First-principles data

Crystal & Symmetry & Case & Functional & Remark & Result \\
\hline
interphase-boundary diffusion of Al along coincidence-matched Mo(110)/β-Si3N4(0001) & - & 15:2 coincidence cell, rotation angle 19.5°, Si3N4 strained by 3.6% and 1.5% & DFT (PBEsol) & the same calculation in r2SCAN missed its lab check; an idealized interface & migration barrier of the pair of substitutional Al and a vacancy on Mo sites (along [-111]) 2.80 eV; migration barrier of the pair of substitutional Al and a vacancy on Mo sites (along [1-12]) 2.80 eV; migration barrier of the Al interstitial or interstitialcy (along [-111]) 3.15 eV; migration barrier of the Al interstitial or interstitialcy (along [1-12]) 2.97 eV \\
elemental silicon-I & - & substitutional Zn impurity complexed with a substitutional Ge impurity, total magnetization (μB): 2 for q = 0, 1 for q = -1 & hybrid DFT (HSE06) & the spin is unsure; from an extrapolated curve; such barriers missed their lab check, and real ones can be far lower & classical capture barrier from the configuration-coordinate curves (electron capture at charge 0) 1.15 eV; Marcus capture barrier (electron capture at charge 0) 1.03 eV; classical capture barrier from the configuration-coordinate curves (hole capture at charge -1) 0.10 eV; Marcus capture barrier (hole capture at charge -1) 0.07 eV \\
O vacancy in the interfacial region between Al2O3 and the In-terminated InAs(001) substrate & - & 3.2 Å into the amorphous Al2O3 from interface 2, the lower cation-terminated (001) face of InAs against Al2O3, at a site bonded to 3 Al & hybrid DFT (HSE06) & one site in one model; one charge is only metastable; a nearby site is lower; a lower state of another sort isn't counted; this method missed its lab check; includes rebonding & mass-weighted displacement ΔQ between the charge states (+1/0) 15.3 amu^½ Å \\
amorphous In-Zn mixed oxide with a molar In-to-Zn ratio of 1:1 & - & In atom (bonded to 4 O; 3.77 Å from the defect) at an O vacancy holding one H (charge -1; as H on metal; the missing O was bonded to 3 In; nearest metals In at 2.1 Å, In at 2.2 Å, In at 2.3 Å, Zn at 3.1 Å and Zn at 3.2 Å) & DFT (r2SCAN) & not checked against measurements; a learned potential made the glass; it may ionize in a larger cell; metals trap two of the electrons, and in HSE06 such forms are almost never as stable as charge +1; without the cell's charged background, about 0.2 eV higher per unit of positive charge; with the core hole its sign may differ & initial-state In 1s binding-energy shift (relative to its element's mean in the defect-free film) 0.39 eV; initial-state In 1s binding-energy shift (relative to the same atom without the defect) -0.09 eV \\
copper dialuminide (CuAl2) & #140 & Cd at the Cu position & DFT (r2SCAN) & - & Bader charge of Cd -1.48 e; magnetic moment of Cd 0 μB; shortest Cd-Cu distance 2.46 Å; shortest Cd-Al distance 2.71 Å \\
MgO & Fm-3m & Al on Mg's site next to interstitial H, charge +1, spin 1/2, about Cs symmetry, nucleus: Al with 6 O at 1.89 to 1.99 Å, part of the defect, 3.5 Å from the atom with the most spin & hybrid DFT (HSE06) & this charge is never the stable one; the isotropic part lacks core polarization & principal ²⁷Al hyperfine value (smallest in size) 7.69 MHz; principal ²⁷Al hyperfine value (middle in size) 8.07 MHz; principal ²⁷Al hyperfine value (largest in size) 11.0 MHz \\
a single Pd adatom on α-cristobalite SiO2(101) with 2.4 OSiMe3 and 2.4 OH per nm² & - & unreacted with the surface & rev-vdW-DF2 & the same calculation in r2SCAN+rVV10 missed its lab check; may include a change of the surface itself; an atom lies within the surface; rests on an intact structure that is metastable against reacting with the surface & binding energy against the free atom (positive if bound) 1.55 eV \\
oxygen vacancy in amorphous In–Zn–O (In:Zn = 1:5) & - & 150-atom supercell, sample 5 & HSE06 (relaxed in HSE06) + transition-state theory with r²SCAN prefactors & a learned potential made the glass; not checked against measurements & log10 of the diffusivity's Arrhenius prefactor in cm²/s (charge +2, 100 to 400 °C) -0.3 \\
aluminium arsenide (AlAs) & #216 & knocked-on arsenic atom, primary knock-on atom with 4 bonds to Al, given 29.7 eV of kinetic energy along [-0.2 -1 -0.57], 29° from head-on with a bonded neighbor, aimed 1.2 Å wide of the Al atom 2.1 Å ahead, one 144-atom simulation at 0 K & PBEsol on r²SCAN geometries & not checked against measurements & potential energy over the perfect crystal's (at the trajectory's highest frame) 20.59 eV \\
F-terminated m-HfO2(-111) (18.3 F nm⁻²) & - & Al atom (bonded to 2 C, and to F of the surface) of intact adsorbed AlEt3, adsorbate coverage of 0.76 per nm² & r²SCAN ΔSCF on r²SCAN+rVV10 geometries & not checked against measurements; the surface is metastable, as it has a lower form; partly dissociated, with a bond stretched by over 18%; a bond of the surface opens & core-level Al 2p3/2 binding-energy shift (relative to Al bonded to 3 C in gaseous AlEt3) 1.23 eV; initial-state part of the Al 2p3/2 shift (relative to Al bonded to 3 C in gaseous AlEt3) 2.28 eV; final-state (screening) part of the Al 2p3/2 shift (relative to Al bonded to 3 C in gaseous AlEt3) -1.05 eV \\
GaN & P63mc & ordered alloy with Sc on 1 of 4 Ga sites, wurtzite structure, neutral Ga3ScN4 cell of symmetry P3m1, Sc fills whole (0001) planes, in shear on (10-10) along [-12-10], other stresses relaxed & DFT (PBEsol) & a metastable form, as the cell has a lower one with no load & true shear stress (at 21% shear strain) 12.7 GPa; true shear stress (at 22.5% shear strain) 12.8 GPa; true shear stress (at 24.5% shear strain) 12.7 GPa; true shear stress (at 28% shear strain) 11.8 GPa \\
aqueous cleavage of the Si-C bond of SiF3-CH2SiH3 (a cluster model of SiC or SiCO) by OH⁻ with N(CH3)4⁺ & - & microsolvated by 3 additional H2O, c(preassociated etchant) = 1 mol/L, associative path & LC-ωPBE-D3(BJ)/SMD//B3LYP-D4 & this method missed its lab check & Gibbs energy barrier at 25 °C (largest rise from the reactants or any minimum reached first) 141.8 kJ/mol; log10 of the Eyring rate per bond in s⁻¹ (25 °C, 1 mol/L of preassociated etchant) -12.1 \\
silicon carbodiimide nitride (Si2CN4) & #41 & W at the Si position & r²SCAN with HSE06 band edges & - & highest stable charge 2 e \\
Ta & Im-3m & interstitial Cl at the 1/2⟨111⟩ edge dislocation, Burgers vector 1/2⟨111⟩, line along ⟨112⟩, glide plane (110), one defect per 8.0 Å of line & DFT (PBEsol) & the same calculation in r2SCAN missed its lab check & binding energy to the dislocation (positive if they attract) 1.55 eV \\
adsorbed AlF3 on Al/Ru-terminated RuAl(110) & - & - & r²SCAN+rVV10//rev-vdW-DF2 & the same calculation in rev-vdW-DF2 missed its lab check on binding energies; the slab's lower magnetic state isn't used & harmonic free energy of adsorption at 10 Pa (200 °C) -0.71 eV; harmonic free energy of adsorption at 10 Pa (300 °C) -0.47 eV; harmonic free energy of adsorption at 10 Pa (400 °C) -0.23 eV \\
a single Ni adatom at a B step (with a triangular microfacet) of Rh(111) & - & - & transition-state theory on RPBE with PBEsol's prefactor & the same calculation in r2SCAN+rVV10 missed its lab check on barriers & rate per path of descending the step by a hop (25 °C) 16000 s⁻¹; rate per path of descending the step by a hop (100 °C) 710000 s⁻¹; rate per path of descending the step by a hop (250 °C) 5.2e+07 s⁻¹; rate per path of descending the step by a hop (400 °C) 5.6e+08 s⁻¹ \\
amorphous In-Ga-Zn oxide (In:Ga:Zn = 5:1:3) & - & O atom (bonded to 2 In, 1 Ga and 1 Zn at 1.92 to 2.20 Å), defect-free, quenched sample 6 & DFT (r2SCAN) & such values missed their lab check; a learned potential made the glass & quadrupole coupling C_Q of ¹⁷O -1.72 MHz; field-gradient asymmetry η 0.67 \\
4H-carborundum & - & Ti at the Si position complexed with Be at the Si position, 4H polytype, charge -1, spin 1/2, on the hexagonal site of Si and the quasi-cubic site of Si, about C1 symmetry, nucleus: C with 4 Si at 1.89 to 1.90 Å, 2.96 Å from the atom with the most spin & r²SCAN on HSE06 geometries & - & net spin on the atom (in its Voronoi cell) 0.058 electrons \\
elementary step CH3CH(CH3)NCHCH* + * → CH3C(CH3)NCHCH* + H* on NiAl(100) with Al termination & - & - & r²SCAN+rVV10//rev-vdW-DF2 & not checked against measurements & reaction energy (each species adsorbed separately) 0.31 eV \\
equilibrium [MoO3(OH)]⁻ + C6H6O3 ⇌ [MoO3(C6H5O3)(H2O)]⁻ in aqueous solution & - & ligand, in any protonation state: maltolate & r²SCAN-D4/SMD//B3LYP-D4 with no outer waters & not checked against measurements, and ωB97M-V/SMD's mean absolute error on binding constants is 9.3 log units & log10 of the equilibrium constant at 25 °C 0.4 \\
gaseous AlMe(iBu) & - & name: isobutyl(methyl)aluminium & binary-encounter-Bethe (BEB) theory on G0W0 levels//ωB97X-D3(BJ) & not checked against measurements & electron-impact ionization rate coefficient (Maxwellian electrons, kT = 2 eV) 9.7e-16 m³/s; electron-impact ionization rate coefficient (Maxwellian electrons, kT = 3 eV) 5.8e-15 m³/s; electron-impact ionization rate coefficient (Maxwellian electrons, kT = 5 eV) 3.2e-14 m³/s; electron-impact ionization rate coefficient (Maxwellian electrons, kT = 10 eV) 1.5e-13 m³/s \\
monoclinic gallia & - & S at the O position, O site with Ga coordination number 3 and average bond distance 1.91 Å, supercell moment 0 μB for charge +2, 1 μB for charge +1 & DFT (r2SCAN) & one charge is never the lowest (negative U) & mass-weighted displacement ΔQ between the charge states (+2/+1) 5.25 amu^½ Å; largest displacement of an atom between the charge states (+2/+1) 0.77 Å \\
a-Al2O3 functionalized with OH at 7.2 groups/nm² & - & F atom (in a molecule with no bond to the surface; bonded to C; one of 8 alike) of intact adsorbed octafluorocyclobutane, adsorbate coverage of 0.90 per nm² & HSE06 ΔSCF on r²SCAN+rVV10 geometries & its lab check passed, but had no case like this; one small patch, and a learned potential made the glass; the surface is metastable, as it has a lower form; a bond of the surface opens & core-level F 1s binding energy (from the vacuum level of the adsorbate-free surface, calibrated to one measured line) 693.42 eV \\
reaction ZrCpCl* → Zr(Cp)* + Cl* on Si-terminated ZrSi2(021) (axes c < a < b) & - & - & rev-vdW-DF2 & this method puts whole depositions too far uphill & reaction energy (each species adsorbed separately) -0.16 eV \\